DFT results

Calculations on PtCu (space group Pm-3m, No. 221) with SCAN yield an atomic volume of 13.0 A^3/atom.